Calculated properties

Compound  Case  Theory  Remark  Quadrupole coupling C_Q of ¹¹⁵In [MHz]
am-InGaZnO$_4$  In atom (bonded to 5 O; 2.41 Å from the defect) at an O vacancy holding two H (charge +2; as one H on metal and a hydroxyl; the missing O was bonded to 2 Ga and 1 Zn; nearest metals Ga at 2.0 Å, Zn at 2.1 Å, Ga at 2.5 Å, Ga at 3.1 Å and In at 3.4 Å)  HSE06 on r2SCAN geometries  such values missed their lab check, which had only other elements; a learned potential made the glass  201